[r²SCAN+rVV10] a free-standing (100) film of 6 cation layers cut from polar orthorhombic (Pca21) Hf0.5Zr0.5O2, polar axis c, Hf and Zr in alternate planes, 1×2 cell, bare, doped with 2 In for Hf and 1 O vacancy per 51 Å² cell, dopants in the second cation layer at the face with the lower vacuum level before doping (remark: this method missed its lab check; the doped film is only metastable with the dopants in the middle; includes a rearrangement of a face with the dopants in the middle): E(In at site) − E(In at mid-film), negative if favorable = -0.092 eV per In
[r²SCAN+rVV10] a shorted capacitor of tetragonal (P4mm) PbZr0.5Ti0.5O3 (001) between Al(001) electrodes, 16 cation planes thick, ending in (Zr,Ti)O2 below and PbO above, ordered alloy, fcc Al strained to fit the film, abrupt single-domain model, polarized away from the top interface, at the interface that the polarization points away from (remark: not checked against measurements): interplanar distance from the film's interfacial cation layer to the nearest electrode plane = 2.73 angstrom, electrode rumpling (first atomic layer) = 0.85 angstrom, Bader charge summed over the near half of the electrode, per interface area = 4.68 e/nm², average Bader charge of the film's outermost O atoms = -1.50 e, max. height of film O above the film's terminating cation layer = 0.73 angstrom
[HSE06+rVV10 on r²SCAN+rVV10 geometries] one Ca atom on free-standing monolayer h-BN with a Stone-Wales defect, where it lands from above, in a periodic sheet of 72 atoms (remark: the atom heals the defect): absolute HOMO level on the vacuum scale, atom side = -3.47 eV, E_LUMO − E_vac (atom side) = -2.25 eV
[DFT-HSE06] •Ge≡Ge3 defect near the GeO2/Ge(001) interface, 1.5 Å into the Ge from interface 2, total charge -1, reaction: Ge-H → bare Ge + H in a nearby bond (remark: one path at one site in one model; the bonds that change differ from those named; the products have a lower arrangement; not checked against measurements): back-reaction barrier, Eb,rev = 0.28 eV
[RPBE on r²SCAN geometries] hexagonal palladium silicide [P-62m], Co-for-Si substitution, lowest-energy inequivalent site (remark: not checked against measurements): dissolution energy of Co with elemental bulk Co and Si as reference states = 2.24 eV
[RPBE] tetragonal niobium trialuminide [I4/mmm], D022 structure, uniaxial tension along [100] at a constant hydrostatic tension of 2 GPa, all other stress components relaxed, stress and strain measured from the hydrostatic state (remark: past the first instability in r2SCAN): σ_true at 15% tensile strain = 19.5 GPa, σ_true at 15.6% tensile strain = 19.2 GPa, σ_true at 16.2% tensile strain = 18.4 GPa, σ_true at 17.5% tensile strain = 13.5 GPa
[DD-PBE0] one F atom replacing one O atom in amorphous In-Ga-Zn oxide (In:Ga:Zn atomic ratio 1:1:4), threefold O site in the pristine host with Ga at 1.82 Å and Zn at 1.90 and 1.94 Å, EF = EC, ½F2 and ½O2 as references (remark: a learned potential made the glass; not checked against measurements; one site in one model): formation energy in charge state +1 = -0.20 eV
[r²SCAN+rVV10] free-standing HfO2 slab (parent phase: tetragonal P42/nmc, orientation: (101), cation layers: 6), indexed on a 3.6 × 3.6 × 5.2 Å cell, clean surfaces, 1 La substituting for Hf and 1 interstitial H per 45 Å² cell, dopants in the subsurface cation layer (remark: not checked against measurements; the doped film is only metastable): dopant-induced mean bond-vector change of cation layer 1 (layers counted from the face near the dopants) = 0.58 angstrom, dopant-induced mean bond-vector change of cation layer 2 (layers counted from the face near the dopants) = 0.46 angstrom, dopant-induced mean bond-vector change of cation layer 3 (layers counted from the face near the dopants) = 0.16 angstrom, dopant-induced mean bond-vector change of cation layer 4 (layers counted from the face near the dopants) = 0.05 angstrom, dopant-induced mean bond-vector change of cation layer 5 (layers counted from the face near the dopants) = 0.02 angstrom, dopant-induced mean bond-vector change of cation layer 6 (layers counted from the face near the dopants) = 0.02 angstrom
[transition-state theory on RPBE//r²SCAN+rVV10] Si(110), with one H on each top Si atom, etch step (*Si)(*SiH)2SiI + I(g) → (*SiH)2SiI2 + *Si• (I• breaking the Si-Si back bond), 1.25 nm² cell (remark: r2SCAN+rVV10 missed its lab check on barriers; semilocal DFT tends to lower or remove radicals' barriers): common logarithm of the elementary-step rate constant in s⁻¹ at 25 °C, referenced to the adsorbed state = -2.1, common logarithm of the elementary-step rate constant in s⁻¹ at 250 °C, referenced to the adsorbed state = 4.4, common logarithm of the elementary-step rate constant in s⁻¹ at 600 °C, referenced to the adsorbed state = 7.9
[DFT-HSE06] Si vacancy with added H near the interface of SiO2 on 4H-SiC(11-20), site 2.3 Å into 4H-SiC from slab interface 1 (remark: one site in one model): integrated spin density in charge state -1 = 2 μ_B, shortest bond distance from the H atom, to a neighbouring C, charge state -1 = 1.097 angstrom, atomic charge of H in the intrinsic atomic orbital basis, charge state -1 = 0.21 e, Hirshfeld spin moment of the C atom carrying the most spin, charge state -1 = 0.52 μ_B
[DFT-PBEsol] orthorhombic hafnia [Pca2_1], polar orthorhombic, axes b < c < a, uniaxial tension along [010], other stresses relaxed (remark: not checked against measurements): engineering strain corresponding to the ideal tensile strength = 15 %
[HISS + one-dimensional multiphonon theory with HSE06 coupling] 4H-silicon carbide, complex formed by a C interstitial and a S-for-C substitution, h configuration on the C sublattice, M(q = +2) = 0 μ_B, M(q = +1) = 1 μ_B (remark: it has rearranged away from the named sites; the pair isn't bound at some charges; the carrier changes its orbital on the way; such values missed their lab check badly, and real capture can be far faster): σp (direct multiphonon, 300 K, q = +1) = 2.6e-20 cm²
[DFT-r2SCAN] zinc blende GaN co-doped with 25% Zn and 25% Sn on the cation sites, fully relaxed, single Ga24Zn12Sn12N48 SQS (remark: not checked against measurements): a lattice parameter = 4.634 angstrom
[DFT-r2SCAN] O-site F in amorphous Ga-Zn mixed oxide ([Ga]:[Zn] = 1:5), O position with first-shell Ga at 1.80, 1.82 Å and Zn at 1.96 Å in the undefected host, EF at the CB minimum, (1/2)F2 and (1/2)O2 as energy references (remark: a learned potential made the glass; not checked against measurements; one site in one model; includes a lasting rearrangement of the glass): formation energy in charge state +1 = -1.16 eV
[DFT-r2SCAN] amorphous indium gallium zinc oxide with an atomic ratio of In:Ga:Zn = 2:1:3, O atom (bonded to 1 In and 2 Zn; 3.73 Å from the defect) at interstitial H (charge -1; as a hydroxyl; nearest metals Zn at 2.4 Å, Zn at 2.5 Å, Ga at 2.5 Å, In at 2.8 Å and Ga at 3.0 Å) (remark: such values missed their lab check; a learned potential made the glass; metals trap two of the electrons, and in HSE06 such forms are almost never as stable as charge +1; includes a lasting rearrangement of the glass): ¹⁷O QCC (C_Q) = 5.29 MHz, EFG asymmetry parameter η = 0.21
[transition-state theory on HSE06-D3(BJ)//r²SCAN+rVV10 with a CCSD(T) cluster correction] (0001)-oriented β-Si3N4 covered by NH2 and NH species at respective areal densities of 6.0 and 6.0 per nm², etch step (*N)2(*NH)Si(CH3) + HF(g) + H2O(g) → (*N)2(*NH)SiF + CH4(g) + H2O(g) (HF replacing CH3, with H2O as the proton's relay), A_cell = 1.50 nm² (remark: r2SCAN+rVV10 missed its lab check on barriers; a proton is already shared or passed in the adsorbed state): decadic logarithm of the barrier-crossing rate constant in s⁻¹ from the adsorbed state at 25 °C = -25.8, decadic logarithm of the barrier-crossing rate constant in s⁻¹ from the adsorbed state at 250 °C = -9.4, decadic logarithm of the barrier-crossing rate constant in s⁻¹ from the adsorbed state at 600 °C = -0.7
[DD-PBE0 on HSE06 geometries] HfZrO4 [Pc], Ga on Hf's site next to W on Hf's site, polar orthorhombic phase, Hf and Zr in alternate (001) planes, charge 0, spin 1/2, about C1 symmetry, nucleus: Zr with 7 O at 2.02 to 2.32 Å, 3.46 Å from the atom with the most spin (remark: not checked against measurements; the sign means little, as η is near 1): quadrupolar coupling constant of ⁹¹Zr = 25.2 MHz
[DFT-r2SCAN] an O vacancy with 2 N in place of 2 O beside it near the interface of SiO2 on the polar faces of GaN, 0.7 Å into the amorphous SiO2 from interface 1, the Ga face, (0001), of GaN against SiO2 (remark: one site in one model; involves a charge at which two N have bonded as N2 or its anion; the defect moves or rebonds away from this site; includes a wider rearrangement of the stack; its depth differs with its charge; the same calculation in HSE06 missed its lab check): Et − Ev (+3/+1), GaN = 0.29 eV
[DFT-PBEsol] single Ta adatom at an A step (with a square microfacet) of Cu(111) (remark: the same calculation in r2SCAN+rVV10 missed its lab check on barriers; the adatom is metastable, as it's lower once it enters or rearranges the surface; functionals disagree on its spin): Ed on the upper terrace (hop mechanism) = 0.086 eV, hop barrier for an adatom attached at the step's foot, moving along the step = 0.342 eV, descent saddle-point energy for the hop mechanism, relative to the upper-edge adsorption site = 1.217 eV, Ehrlich–Schwoebel barrier for hopping (step-descent saddle energy minus terrace saddle energy) = 1.164 eV, step-down diffusion barrier via atomic exchange, relative to the upper-edge site = 0.004 eV, ΔEES for the exchange mechanism, ETS(descent) − ETS(terrace) = -0.048 eV
[DFT-HSE06] wurtzite gallium nitride [P6_3mc], complex formed by an interstitial H atom and a Sn-for-Ga substitution, charge +1, spin 1/2, about Cs symmetry, nucleus: N with 1 H at 1.03 Å and 3 Ga at 1.97 Å, 2.54 Å from the atom with the most spin (remark: this charge is never the stable one): isotropic part of the nitrogen-14 hyperfine tensor = 110 MHz, nitrogen-14 anisotropic hyperfine parameter (A∥ − a)/2 = 1.62 MHz, e²Qq/h (¹⁴N) = 1.62 MHz, EFG asymmetry parameter η = 0.07, N↑ − N↓ in the atom's Voronoi cell = 0.098 electrons, s-projected spin magnetization within the atom's PAW sphere = 0.034 electrons
[G0W0@ωB97X-D3(BJ)//ωB97X-D3(BJ)] gaseous GeH3I, name: iodogermane (remark: not checked against measurements): IE of occupied level 5, numbered from the top with degenerate levels merged = 21.6 eV
[rev-vdW-DF2] hydroxyl-covered m-ZrO2(-111) bearing 4.5 bridging OH/nm², ordered monolayer of the aminosilane C12H29NSi (O-H* + R-SiMe2(NMe2) → O-SiMe2R* + HNMe2, R = octyl), grafting density 2.25 molecules/nm², 1 per simulation cell (remark: this kind of calculation missed its lab check; includes a rearrangement of the surface): monolayer height, measured from the uncoated surface's highest atom to the molecules' highest atom with H omitted = 6.6 angstrom
[harmonic transition-state theory on r²SCAN+rVV10//rev-vdW-DF2] MoO2Br2* dissociation into MoOBr2* and O* on the Si-terminated (112) surface of tetragonal MoSi2 with 5.6 preadsorbed I atoms per nm², slab cell with a surface area of 1.24 nm² (remark: the same calculation in rev-vdW-DF2 missed its lab check on clean surfaces' barriers; the barrier may be too high, as the path starts above the reactants' lowest state; the surface itself rearranges; the layer rearranges into a higher form than its reference, and a lower one may exist; the search may have missed a lower arrangement of the layer; may be too fast, as any rise to the separated fragments isn't counted): log10(sr) at 300 °C, with sr the reactive sticking coefficient without blocking by the layer = 0.0
[DFT-r2SCAN] cubic zirconium carbide [Fm-3m], Ag diffusion by exchange with a vacancy, replacing zirconium, with a zirconium-site vacancy as its partner (remark: this method missed its lab check; a lower resting form isn't counted; an upper bound; a lower path may be missing): activation energy of diffusion at a fixed vacancy concentration = 1.19 eV
[DFT-r2SCAN] amorphous indium gallium zinc oxide with an atomic ratio of In:Ga:Zn = 2:3:1, O atom (bonded to 1 In, 2 Ga and 1 Zn; 2.39 Å from the defect) at an O vacancy holding one H (charge +1; as H on metal; the missing O was bonded to 1 In and 2 Ga; nearest metals Ga at 1.8 Å, In at 2.2 Å, Ga at 2.5 Å, Ga at 3.4 Å and Ga at 3.8 Å) (remark: such values missed their lab check; a learned potential made the glass): ¹⁷O QCC (C_Q) = -1.82 MHz, EFG asymmetry parameter η = 0.53
[transition-state theory with Eckart tunneling on ωB97M-V//ωB97X-D3(BJ)] Pt(CH3)2(cod)(g) + SiCl4(g) → Pt(CH3)(cod)Cl(g) + SiCl3CH3(g), cod: 1,5-cyclooctadiene (remark: not checked against measurements; part of the path wasn't followed, so the barrier may be higher): decadic logarithm of the fraction of reactive collisions in the infinite-pressure limit at 100 °C = -23.2, decadic logarithm of the fraction of reactive collisions in the infinite-pressure limit at 200 °C = -19.6, decadic logarithm of the fraction of reactive collisions in the infinite-pressure limit at 300 °C = -17.3, decadic logarithm of the fraction of reactive collisions in the infinite-pressure limit at 400 °C = -15.6
[PBE0-D3(BJ)//ωB97X-D3(BJ)] gas-phase insertion SiH(N(CH3)2)3 + SiF2 → CH3N(CH3)Si(N(CH3)2)(SiHF2)N(CH3)CH3 (remark: the same calculation in ωB97M-V missed its lab check on activation energies): activation enthalpy at 298 K relative to the separated reactants on the singlet surface = 51.3 kJ mol⁻¹
[PW6B95-D3(BJ)//ωB97X-D3(BJ)] vapor-phase exchange reaction of RhCl3 with SiH3N(CH3)2 yielding Rh(N(CH3)2)Cl2 and SiH3Cl (remark: not checked against measurements; a ground state's spin is unsure): ΔH‡ (298 K, triplet path, vs. separated reactants) = -64.4 kJ mol⁻¹
[LAK on r²SCAN geometries] amorphous InGaZnO4 of low density (4.75 g/cm³), Ga atom (bonded to 4 O; 3.68 Å from the defect) at an O vacancy holding one H (charge -1; as H on metal; the missing O was bonded to 2 In, 1 Ga and 1 Zn; nearest metals In at 1.7 Å, Ga at 2.0 Å, In at 2.4 Å, Zn at 2.7 Å and Zn at 3.4 Å) (remark: such values missed their lab check; a learned potential made the glass; it may ionize in a larger cell; metals trap two of the electrons, and in HSE06 such forms are almost never as stable as charge +1): NQCC C_Q for Ga-71 = 21.8 MHz
[HSE06 ΔSCF on r²SCAN geometries] wurtzite aluminum nitride, complex formed by a N interstitial and a Sc-for-Al substitution, charge -1, atom: Al with 5 N at 1.88 to 1.93 Å, 1.9 Å from the defect (remark: such values missed their lab check, which had only other elements): Al 2p core-level shift (CLS) referenced to the ideal bulk crystal = -0.85 eV
[scalar-relativistic Hartree-Fock] an isolated pair of neutral Lu and Re atoms, lowest electronic state found, head-on collision, by centre-of-mass energy (remark: not checked against measurements; lacks spin-orbit coupling, which matters here): minimum interatomic separation R_min in a collision at 3 eV = 2.038 angstrom, minimum interatomic separation R_min in a collision at 10 eV = 1.729 angstrom, minimum interatomic separation R_min in a collision at 30 eV = 1.466 angstrom, minimum interatomic separation R_min in a collision at 100 eV = 1.199 angstrom
[LAK on r²SCAN geometries] amorphous oxide of In and Zn in the atomic ratio 2:1, Zn atom (bonded to 5 O; 3.85 Å from the defect) at an O vacancy holding one H (charge +1; as H on metal; the missing O was bonded to 4 In; nearest metals In at 1.9 Å, In at 2.1 Å, In at 2.4 Å, In at 2.6 Å and In at 3.3 Å) (remark: such values missed their lab check; a learned potential made the glass; the sign means little, as η is near 1): ⁶⁷Zn C_Q = 19.0 MHz